1. aqueous conversion of [Bi(C3H4N2)2(H2O)6]³⁺ (distorted dodecahedral, singlet, ligand bound by 2 ring N, protonated at ring N ×2) to [Bi(C3H4N2)2(H2O)5]³⁺ (pentagonal bipyramidal, singlet, ligand bound by 2 ring N, protonated at ring N ×2), balanced by liquid water; ligand, in any protonation state: pyrazole: LC-ωPBE-D3(BJ)/SMD//B3LYP-D4 with no outer waters (remark: not checked against measurements) Gibbs energy change under standard-state conditions at 25 °C -11.9 kJ mol⁻¹
2. the aqueous conversion of [Hf(C4H4O4)(OH)2(H2O)2] (octahedral, singlet, ligand bound by 2 carboxyl O) to [Hf(C4H4O4)(OH)2(H2O)3] (pentagonal bipyramidal, singlet, ligand bound by 2 carboxyl O), balanced by liquid water; ligand, in any protonation state: succinate: LC-ωPBE-D3(BJ)/SMD//B3LYP-D4 with no outer waters (remark: not checked against measurements) Gibbs energy change under standard-state conditions at 25 °C 28.0 kJ mol⁻¹
3. aqueous conversion of [VO(C4H4O6)(H2O)3] (distorted octahedral, doublet, ligand bound by 1 alcohol O and 1 carboxyl O, protonated at alcohol O and carboxyl O) to [VO(C4H4O6)(H2O)2] (square pyramidal, doublet, ligand bound by 1 alcohol O and 1 carboxyl O, protonated at alcohol O and carboxyl O), balanced by liquid water; ligand, in any protonation state: L-tartrate: ωB97M-V/SMD//B3LYP-D4 with no outer waters (remark: not checked against measurements) Gibbs energy change under standard-state conditions at 25 °C -3.7 kJ mol⁻¹
4. the aqueous conversion of [Ca(C3H2O4)(OH)(H2O)5]⁻ (capped octahedral, singlet, ligand bound by 1 carboxyl O) to [Ca(C3H2O4)(OH)(H2O)5]⁻ (capped trigonal prismatic, singlet, ligand bound by 1 carboxyl O), ligand, in any protonation state: malonate: ωB97M-V/SMD//B3LYP-D4 with 12 explicit outer waters and a learned potential's vibrations (remark: not checked against measurements; unsure by about 10 kJ/mol) Gibbs energy change under standard-state conditions at 25 °C 4.0 kJ mol⁻¹
5. aqueous conversion of [Al(C2H4NO2)3] (octahedral, singlet, ligand bound by 3 amine N and 3 carboxyl O) to [Al(C2H4NO2)2(C2H5NO2)(OH)] (octahedral, singlet, ligand bound by 2 amine N and 3 carboxyl O, protonated at amine N), balanced by liquid water; ligand, in any protonation state: glycinate: ωB97M-V/SMD//B3LYP-D4 with no outer waters (remark: not checked against measurements) Gibbs energy change under standard-state conditions at 25 °C 27.2 kJ mol⁻¹
6. aqueous conversion of [Hf(H3SiO4)2(H2O)6]²⁺ (dodecahedral, singlet, ligand bound by 2 O, protonated at O ×6) to [Hf(H3SiO4)2(H2O)5]²⁺ (pentagonal bipyramidal, singlet, ligand bound by 2 O, protonated at O ×6), balanced by liquid water; ligand, in any protonation state: silicate: ωB97M-V/SMD//B3LYP-D4 with no outer waters (remark: not checked against measurements) Gibbs energy change under standard-state conditions at 25 °C -14.5 kJ mol⁻¹
7. aqueous conversion of [Pb(C3H4N2)2(H2O)4]²⁺ (distorted pentagonal pyramidal, singlet, ligand bound by 2 ring N, protonated at ring N ×2) to [Pb(C3H4N2)2(H2O)2]²⁺ (seesaw, singlet, ligand bound by 2 ring N, protonated at ring N ×2), balanced by liquid water; ligand, in any protonation state: pyrazole: ωB97M-V/SMD//B3LYP-D4 with no outer waters (remark: not checked against measurements) Gibbs energy change under standard-state conditions at 25 °C -10.7 kJ mol⁻¹
8. aqueous conversion of [WO3(C2H4O2)(H2O)]²⁻ (octahedral, singlet, ligand bound by 2 alcohol O) to [WO3(C2H4O2)]²⁻ (trigonal bipyramidal, singlet, ligand bound by 2 alcohol O), balanced by liquid water; ligand, in any protonation state: ethylene glycol: ωB97M-V/SMD//B3LYP-D4 with 12 explicit outer waters and a learned potential's vibrations (remark: not checked against measurements; unsure by about 10 kJ/mol) Gibbs energy change under standard-state conditions at 25 °C 14.0 kJ mol⁻¹
9. aqueous conversion of [In(H3SiO4)2(H2O)5]⁺ (pentagonal bipyramidal, singlet, ligand bound by 2 O, protonated at O ×6) to [In(H3SiO4)2(H2O)4]⁺ (octahedral, singlet, ligand bound by 2 O, protonated at O ×6), balanced by liquid water; ligand, in any protonation state: silicate: PBE0-D3(BJ)/SMD//B3LYP-D4 with no outer waters (remark: not checked against measurements) Gibbs energy change under standard-state conditions at 25 °C -27.5 kJ mol⁻¹
10. aqueous conversion of [VO(C3H3O4)(C3H4O4)(OH)]⁺ (distorted octahedral, singlet, ligand bound by 4 carboxyl O, protonated at carboxyl O ×3) to [VO(C3H3O4)(C3H4O4)(OH)(H2O)]⁺ (octahedral, singlet, ligand bound by 3 carboxyl O, protonated at carboxyl O ×3), balanced by liquid water; ligand, in any protonation state: malonate: PBE0-D3(BJ)/SMD//B3LYP-D4 with no outer waters (remark: not checked against measurements) Gibbs energy change under standard-state conditions at 25 °C 17.7 kJ mol⁻¹
11. aqueous conversion of [Cu(C2H6O2)(H2O)2]⁺ (distorted T-shaped, singlet, ligand bound by 1 alcohol OH, protonated at alcohol O and coordinated alcohol O) to [Cu(C2H6O2)(H2O)3]⁺ (tetrahedral, singlet, ligand bound by 1 alcohol OH, protonated at alcohol O and coordinated alcohol O), balanced by liquid water; ligand, in any protonation state: ethylene glycol: r2SCAN-D4/SMD//B3LYP-D4 with no outer waters (remark: not checked against measurements) Gibbs energy change under standard-state conditions at 25 °C 7.2 kJ mol⁻¹
12. aqueous conversion of [Co(CH2N5)(CH3N5)(OH)(H2O)3]⁺ (octahedral, singlet, ligand bound by 2 ring N, protonated at ring N) to [Co(CH2N5)2(H2O)4]⁺ (octahedral, quintet, ligand bound by 2 ring N), balanced by liquid water; ligand, in any protonation state: 5-aminotetrazolate: ωB97M-V/SMD//B3LYP-D4 with 12 explicit outer waters and a learned potential's vibrations (remark: not checked against measurements; unsure by about 10 kJ/mol) Gibbs energy change under standard-state conditions at 25 °C 17.0 kJ mol⁻¹